Formula & Symmetry & System & Theory & Remark & Result \\
\hline
NbSe4Te2Ti2 & C2/m & - & optB88-vdW & - & density of states within about 0.4 eV of the Fermi energy 0.533 states/eV per atom \\
Al3As2GaN2 & P3m1 & point defect Ge_As (next to 4 Al), site fraction 1/8 & vdW-DF-cx & - & density of states within about 0.4 eV of the Fermi energy 0.142 states/eV per atom \\
Ag5Au4InSn2 & P3m1 & - & r²SCAN & - & density of states within about 0.4 eV of the Fermi energy 0.295 states/eV per atom \\
Ti7Al & Fm-3m & Si substituting for Al, 1 in 4 & DFT-LDA & - & density of states within about 0.4 eV of the Fermi energy 1.484 states/eV per atom \\
CLa2NNi4Sb2 & C2/m & - & HSE & - & density of states within about 0.4 eV of the Fermi energy 0.395 states/eV per atom; alloy formation enthalpy from the Cmcm parent compounds LaNi2SbN and LaNi2SbC -3.234 meV per atom \\
In2NTi6 & P4/mmm & - & vdW-DF-cx & - & density of states within about 0.4 eV of the Fermi energy 1.184 states/eV per atom \\
C5Nb2Ti3 & R-3m & neutral point defect v_Ti (site 1 of 2), calculated in a cell of 40 atoms & HSE12s & doubtful: the cell's symmetry or starting geometry may have kept it from a lower structure & density of states within about 0.4 eV of the Fermi energy 0.204 states/eV per atom \\
Cu6Ga5Hf3 & C2/m & neutral point defect v_Hf (12-fold site), calculated in a cell of 28 atoms & r2SCAN+SOC & - & density of states within about 0.4 eV of the Fermi energy 0.413 states/eV per atom \\
cubic Laves phase Cr2Ti & - & point defect Sc_Ti, site fraction 1/8 & rev-vdW-DF2 & - & density of states within about 0.4 eV of the Fermi energy 0.782 states/eV per atom \\
InNi8Sc3 & R3m & neutral point defect v_Ni (site 1 of 4), calculated in a cell of 36 atoms & r2SCAN+rVV10 & - & density of states within about 0.4 eV of the Fermi energy 0.787 states/eV per atom \\
AsHfSbZr & P-3m1 & point defect Si_As (next to 6 Zr), site fraction 1/8 & r2SCAN+SOC & - & density of states within about 0.4 eV of the Fermi energy 0.325 states/eV per atom \\
1T-S2Ta & P-3m1 & point defect Na_Ta, 25% Na substitution & HSE & - & density of states within about 0.4 eV of the Fermi energy 0.060 states/eV per atom \\
Ge3Pt6Si & C2/m & point defect Au_Pt (next to 3 Ge, 5 Pt and 2 Si), site fraction 1/18 & r²SCAN & - & density of states within about 0.4 eV of the Fermi energy 0.326 states/eV per atom \\
As4Co2Pd2Ti3 & Pm & point defect Ir_Pd (10-fold site), site fraction 1/6 & r²SCAN & - & density of states within about 0.4 eV of the Fermi energy 0.646 states/eV per atom \\
AsBi2La4N2 & C2/m & - & optPBE-vdW & - & density of states within about 0.4 eV of the Fermi energy 0.343 states/eV per atom \\
Y3NiAl3 & P-1 & Co substituting for Ni, 1 in 4 & vdW-DF2 & - & density of states within about 0.4 eV of the Fermi energy 0.917 states/eV per atom \\